Calculated properties

1. CaPd₅Ge₂ (space group Immm, orthorhombic): r2SCAN meta-GGA magnetization M 0.00 μ_B/atom
2. YGaTeO₆ (space group P3̄1c, trigonal): r2SCAN meta-GGA magnetization M 0.00 μ_B/atom
3. Zr₃Sb (space group Cmcm, orthorhombic): r²SCAN+rVV10 magnetization M 0.00 μ_B/atom
4. ZnGaSnSb3 (space group Imm2): r²SCAN+rVV10 magnetization M 0.00 μ_B/atom
5. Y₂Pt (space group Pnma, orthorhombic): r2SCAN meta-GGA magnetization M 0.00 μ_B/atom
6. UCu₅In (space group Pnma, orthorhombic): r2SCAN meta-GGA magnetization M 0.00 μ_B/atom
7. BiCuOS (space group P4/nmm, tetragonal): r²SCAN+rVV10 magnetization M 0.00 μ_B/atom
8. ordered Ba₀.₁₂₅Ca₀.₈₇₅NbO₄ (space group P1, triclinic): r2SCAN meta-GGA magnetization M 0.00 μ_B/atom
9. Ca3CrN4 (space group Pmn21): HSE06 hybrid DFT magnetization M 0.00 μ_B/atom
10. Ca₂AlO₃Cl (space group P4/nmm, tetragonal): HSE06 hybrid DFT magnetization M 0.00 μ_B/atom
11. In24PaV7O56 (space group Fmm2): r2SCAN meta-GGA magnetization M 0.00 μ_B/atom
12. BaHf4S8 (space group R-3m): r²SCAN+rVV10 magnetization M 0.00 μ_B/atom